Calculated properties

Compound	Symmetry	Functional	Remark	Result
monoclinic K$_2$NbBr$_4$Cl$_2$	C2/m, no. 12	r2SCAN+rVV10	has imaginary modes	most imaginary phonon frequency -21 cm-1; highest phonon frequency 375 cm-1; highest longitudinal phonon frequency at gamma 375 cm-1
monoclinic BaLaAlS$_4$ (barium lanthanum aluminum sulfide)	P2$_1$/m, no. 11	r2SCAN+rVV10	has imaginary modes	most imaginary phonon frequency -53 cm-1; highest phonon frequency 513 cm-1; highest longitudinal phonon frequency at gamma 513 cm-1
CaMo2O7	P21	r²SCAN	has imaginary modes	most imaginary phonon frequency -26 cm-1; highest phonon frequency 1009 cm-1; highest longitudinal phonon frequency at gamma 1009 cm-1
tetragonal Cs$_3$YF$_6$ (cesium yttrium fluoride)	I4/mmm, no. 139	r²SCAN	has imaginary modes	most imaginary phonon frequency -113 cm-1; highest phonon frequency 485 cm-1